First-principles data

Within DFT-HSE06, Cs2RbInF4 (space group P2/m) is found to have a softest optical mode frequency at q = 0 (negative if unstable) of -85.58 1/cm.
Within DFT-HSE06, Ta2GeC (space group No. 194) (remark: without LO-TO splitting) is found to have a highest phonon wavenumber at q = 0 (without LO–TO splitting) of 662 1/cm.
Within DFT-PBEsol, MnNi2Al (space group No. 225) is found to have a total magnetic moment per atom of 1.00 μ_B/atom.
BaMgS2 (space group No. 63) was studied in GLLB-SC, where its me* equals 0.50 m0.
VRh3 (space group No. 221) (-1.5% strain applied along the [111] axis) was studied in DFT-PBEsol, where its electronic DOS in a window of about ±0.2 eV centered on the Fermi energy equals 0.580 states/eV per atom, its average vF equals 4.945 10⁵ m/s, its strain energy per atom equals 5.031 meV per atom and its stress along the uniaxial loading direction (positive for tension) equals -8.204 GPa.
Within r2SCAN+D3(BJ)-ATM, Rb2TlPO4 (space group No. 44) (remark: without LO-TO splitting) is found to have a highest phonon wavenumber at q = 0 (without LO–TO splitting) of 1020 1/cm.
MoW2Ru3Ni6 (space group No. 12) was studied in GAM, where its V/N equals 12.7 Å^3/atom.
Ni2Ga2Al (space group P-3m1) (+1% biaxial strain in the (0001) plane, other dimensions held) was studied in DFT-HSE06, where its electronic DOS in a window of about ±0.2 eV centered on the Fermi energy equals 0.219 states/eV per atom, its strain energy per atom equals 2.823 meV per atom and its average in-plane stress (σxx + σyy)/2 (tensile > 0) equals 3.143 GPa.
In5Al2As7 (space group No. 160) (fixed In5Al2P7 cell) was studied in CAM-B3LYP, where its calculated minimum direct energy gap equals 3.848 eV.
MgZnHg4S5Se (space group Cm) was studied in DFT (LDA) (remark: doubtful: it includes the strain energy of another functional's geometry), where its alloy formation enthalpy from the Cm parent compounds MgZn5S5Se and MgHg5S5Se equals 3.679 meV per atom.
Within DFT-HSE06, PbSnSTe (space group C2/m) (remark: doubtful) is found to have a reciprocal of the direction-averaged inverse hole effective mass of 0.088 m0.
AlB5P5As (space group Pm) was studied in AM05, where its calculated band-gap energy equals 0.00 eV.